Computed values

| Formula | Symmetry | Case | Method | Theoretical E_gap [eV] | expt. |
|---|---|---|---|---|---|
| GaAuBa | No. 194 | - | DFT-LDA | 0.00 | - |
| Ca5Ge2N6 | No. 15 | - | HSE06 hybrid DFT | 3.24 | - |
| LiBC | P63/mmc | - | HSE06+D3 | 1.65 | - |
| Ca15HgAl24O52 | R3m | - | HSE06 hybrid DFT | 4.83 | - |
| In8Cu7PbS16 | No. 82 | - | r²SCANh | 0.00 | - |
| ZnTlF3 | No. 221 | - | r2SCAN meta-GGA | 4.39 | - |
| NaLa2RuO6 | P21/c | - | r2SCAN meta-GGA | 1.44 | - |
| Sn4Ru4GdSb2 | No. 121 | - | r2SCAN meta-GGA | 0.00 | - |
| SnTi5Mg4O16 | No. 8 | - | DD-r²SCANH with spin-orbit coupling | 5.30 | - |
| KGe2N3 | No. 36 | - | HSE06 hybrid DFT | 3.25 | - |
| Ge4Se9 | No. 29 | - | HSE06 hybrid DFT | 2.32 | - |
| chalcopyrite SnBeAs2 | - | - | r2SCAN meta-GGA | 0.99 | - |
| TlBC4N4 | I41/a | - | HSE06 hybrid DFT | 6.20 | - |
| Sr4SnO6 | R-3c | - | HSE06 hybrid DFT | 4.69 | - |
| CaPbTi2O6 | Amm2 | - | G0W0 with spin-orbit coupling | 4.28 | - |
| FeTlO3 | No. 62 | - | r²SCAN+U | 0.73 | - |
| TiTe7S16 | C2 | no spin | HSE06+D3 | 1.65 | - |
| alpha-CoV2O6 | C2/m | - | HSE06 hybrid DFT | 3.00 | - |
| Mg3Ba2Si4 | No. 12 | - | r2SCAN meta-GGA | 0.00 | - |
| AlInN2 | No. 33 | - | HSE06 hybrid DFT | 2.79 | Al0.5In0.5N (alloy, wurtzite, P63mc): optical gap = 2.56 eV (film, sputtered on sapphire, degenerate n-type 10^20-10^21 cm-3, Burstein-Moss shifted) |
| ZnPt7Ca2P3 | No. 119 | - | r2SCAN meta-GGA | 0.00 | - |
| NaCuTiS3 | Pnma | - | HSE06 hybrid DFT | 0.93 | - |
| alpha-Cs2MoO4 | Pnma | - | HSE06 hybrid DFT | 6.17 | - |
| kawazulite (Bi2Te2Se) | - | - | HSE06 hybrid DFT | 0.76 | band gap = 0.3 eV |